Simulation summary

LiFe6SnGe3 (R3m, #160)
functional: PBEsol
remark: doubtful
spin polarization around the Fermi energy: -49.43 %

NbV2O6 (P-3m1, #164), on the lattice of NbZr2O6
functional: PBE+U
spin polarization around the Fermi energy: 81.76 %
largest local magnetic moment (spin contribution): 1.847 Bohr magnetons